compound & symmetry & functional & compression modulus [GPa] \\
\hline
Y$_2$SnN & P6$_3$/mmc & GGA-PBEsol & 101 \\